Simulation summary

DFT-r2SCAN run on Sr-Fe-Al compound SrFeAl3 (Pm-3m, No. 221) finished: strontium electric field gradient (V_zz) = 0.00 ×10²¹ V/m², iron electric field gradient (V_zz) = 0.00 ×10²¹ V/m², aluminum electric field gradient (V_zz) = -5.82 ×10²¹ V/m², Al-site field-gradient asymmetry parameter = 0.00, unsigned quadrupole coupling constant (QCC) of Al = 20.6 MHz, highest ν_NQR(Al) = 6.19 MHz
DFT-r2SCAN run on MnCoPt6 (C2/m) finished: average net Bader charge per Mn atom = 1.10 e, average net Bader charge per Co atom = 0.74 e, average net Bader charge per Pt atom = -0.31 e
DFT-r2SCAN run on Ca2RhIrGe2 (calcium rhodium iridium germanide) (Ibam, No. 72), Ir-193 Moessbauer spectrometry finished: chemical isomer shift of Ir relative to iridium metal = -0.28 mm/s
DFT-r2SCAN run on Ce6C2NCl3 (C2/m, No. 12) finished: volume = 21.5 Å³ per atom
DFT-r2SCAN run on Ba-Mg-Pd compound BaMg3Pd2 (Cmcm, No. 63) finished: interband part of Im ε(ω) at a photon energy of 0.5 eV = 116, interband part of Im ε(ω) at a photon energy of 0.75 eV = 59, interband part of Im ε(ω) at a photon energy of 1 eV = 33, interband part of Im ε(ω) at a photon energy of 1.25 eV = 25, interband part of Im ε(ω) at a photon energy of 1.5 eV = 19, interband part of Im ε(ω) at a photon energy of 2 eV = 8.5
DFT-r2SCAN run on Ni-Ir compound Ni2Ir (P-3m1, No. 164) finished: interband part of Im ε(ω) at a photon energy of 3 eV = 13, interband part of Im ε(ω) at a photon energy of 5 eV = 5.5
DFT-r2SCAN run on Ca2IrZn3 (R-3m) finished: real dielectric function ε_1(633 nm) = -9.6, imaginary part of the relative permittivity at 633 nm = 17
r2SCAN+rVV10 run on BaPaTaS6 (P-31c) finished: volume = 28.0 Å³ per atom